At the transition-state theory on optB88-vdW//r2SCAN+rVV10 (no better than guessing on published processes) level, the initial uptake of bis(ethylcyclopentadienyl)ruthenium after the inhibitor acetic acid (100 Pa; a layer with a one-molecule gap in each cell wherever it stays) on clean ruthenium (0001) versus OH-terminated amorphous Al₂O₃ (7.2 OH/nm²) (P_prec = 10 Pa) (remark: r2SCAN+rVV10 missed its lab check on sticking probabilities; first steps on ideal surfaces, not a film's selectivity; one patch of a glass that a learned potential made; the slab has a lower form; this approach missed its lab check on selectivity; uptake on Al2O3 is rough; uptake on Ru(0001) is rough) shows a log10 of the uptake rate ratio of Ru(0001) to Al₂O₃ at 150 °C of 14.1, a log10 of the uptake rate ratio of Ru(0001) to Al₂O₃ at 250 °C of 11.5 and a log10 of the uptake rate ratio of Ru(0001) to Al₂O₃ at 350 °C of 9.9.